Computed values

1. wet-etch acid hydrolysis of the Si-C bond of SiF3-CH2F by H3O⁺ in water (cluster model of a low-κ film as made or after plasma), 3 additional explicit H₂O, etchant at 1 mol L⁻¹, associative reaction path: ωB97M-V/SMD//B3LYP-D4 (remark: this method missed its lab check; probably too high, as the hydronium must stay beside the bond) E_elec(RC) rel. to isolated reactants -21.3 kJ mol⁻¹, electronic energy of the first saddle point (Si–O bond making with H transfer) relative to the separated-reactant asymptote -19.8 kJ mol⁻¹, electronic energy change from the separated reactants to the first intermediate (adduct) -31.6 kJ mol⁻¹, relative electronic energy of TS2 (2 H transfers, separated reactants as zero) -9.3 kJ mol⁻¹, E_elec rel. to isolated reactants (2nd intermediate, adduct) -22.0 kJ mol⁻¹, electronic energy of the third transition state relative to the separated reactants (Si-O forms, Si-C breaks and H transfer) 103.1 kJ/mol
2. amorphous In-Ga-O with In:Ga = 1:5, O atom (bonded to 3 Ga; 3.36 Å from the defect) at interstitial H (charge -1; as a hydroxyl; nearest metals Ga at 2.4 Å, Ga at 2.5 Å, In at 2.6 Å, Ga at 3.0 Å and Ga at 3.1 Å): DFT (r2SCAN) (remark: such values missed their lab check; a learned potential made the glass; metals trap two of the electrons, and in HSE06 such forms are almost never as stable as charge +1) ¹⁷O QCC (C_Q) 4.77 MHz, η (EFG) 0.70